First-principles data

Mg2Zn3Al (space group R-3m) by rVV10 -> DOS within ~0.4 eV of E_F 0.330 states/eV per atom
AgAuIn2Zr8 (space group C2/m, #12), +3% biaxial strain in the (001) plane, other dimensions held by optB88-vdW -> DOS within ~0.4 eV of E_F 1.040 states/eV per atom
rock-salt ScS (space group Fm-3m) by GGA-PBEsol -> DOS within ~0.4 eV of E_F 0.503 states/eV per atom, highest zone-center phonon frequency of the computed cell 338.7 1/cm
Ag4SiGeS6 (space group Cm) by GGA-PBEsol -> DOS within ~0.4 eV of E_F 0.115 states/eV per atom, highest zone-center phonon frequency of the computed cell 549.1 1/cm
Y6C3Se2S (space group C2/m), at 4.5 GPa by GGA-PBEsol -> DOS within ~0.4 eV of E_F 0.158 states/eV per atom
CSi5 (space group C2/m, #12) by r²SCAN -> DOS within ~0.4 eV of E_F 0.049 states/eV per atom
Pr2Mn4Si3Ge (space group Amm2) by MS1 (remark: doubtful) -> DOS within ~0.4 eV of E_F 0.744 states/eV per atom, spin polarisation of the electronic states near the Fermi level 5.68 %, maximum site-projected spin moment 2.105 μ_B
FeCoSn4 (space group I422) by r²SCAN -> DOS within ~0.4 eV of E_F 0.523 states/eV per atom, spin polarisation of the electronic states near the Fermi level -23.14 %, maximum site-projected spin moment 2.495 μ_B
CoNi3Si8 (space group Pm-3m), -2.25% uniaxial strain along [110], other dimensions held by DFT-LDA -> DOS within ~0.4 eV of E_F 0.162 states/eV per atom, E_strained − E_unstrained 6.300 meV per atom, uniaxial stress (tension positive) -7.270 GPa
As2Gd6PSb3 (space group C2/m, #12) by HSE12 -> DOS within ~0.4 eV of E_F 0.086 states/eV per atom, spin polarisation of the electronic states near the Fermi level 34.11 %, maximum site-projected spin moment 7.069 μ_B
N6NbTi2Zr3 (space group P-3m1, #164) by vdW-DF-cx -> DOS within ~0.4 eV of E_F 0.390 states/eV per atom
La3Y2Ta2O12 (space group Cm) by WC (remark: doubtful: a missing or small moment may come from starting with too little spin, or none) -> DOS within ~0.4 eV of E_F 0.105 states/eV per atom